Simulation summary

Q: What does r2SCAN meta-GGA give for La2Cu2Al (space group C2/c)?
A: The bulk modulus is 62 GPa.